Formula, Functional, "R(Sn-Cl_LG) in the reactant, LG = leaving group [Å]", sum of Wiberg-Mayer bond orders to the leaving ligand, Relaxed stretching force constant of the bond being broken [N/m], Bader charge of the leaving ligand in the reactant [e], "Vertical bond dissociation energy, electronic energy only [kJ/mol]"
gas-phase reaction SnCl(NH2)3 → Sn(NH2)3 + Cl, PBE0-D3(BJ), 2.356, 0.73, 191, -0.63, 397
gas-phase reaction SnFCl3 → SnFCl2 + Cl, PBE0-D3(BJ), 2.282, 0.88, 259, -0.51, 352